amorphous SiO2 capped with amorphous Al2O3, Al atom (bonded to 2 H at 1.75 to 1.87 Å and 4 O at 1.84 to 1.91 Å; bonded to the added H; 0.3 Å into the amorphous Al2O3 from the interface) at an O vacancy with added 2 H (charge 0; 1.3 Å into the amorphous Al2O3 from the interface) in a stack
functional: HSE06 ΔSCF
remark: atoms' shifts narrowly missed their lab check; one small model of the interface; the frozen core made Al's shifts 12% off in test molecules
core-level Al 2p binding-energy shift (relative to the same atom without the defect): 0.00 eV

bare Al(111), O atom (bonded to H and C, and to Al of the surface) of intact adsorbed iPrOH, coverage 0.91 per nm²
functional: r²SCAN ΔSCF on r²SCAN+rVV10 geometries
remark: its lab check passed, but had no case like this
core-level O 1s binding energy (from the Fermi level, calibrated to one measured line): 534.07 eV